scalar-relativistic r²SCAN run on neon–cesium neutral-atom pair in isolation, lowest-lying state found, taken as positive with the positive pole at Cs finished: μ at 0.6 Å separation = 1.82 D, μ at 0.7 Å separation = 4.59 D, μ at 0.8 Å separation = 3.46 D, μ at 0.9 Å separation = 3.11 D, μ at 1 Å separation = 2.80 D, μ at 1.1 Å separation = 2.34 D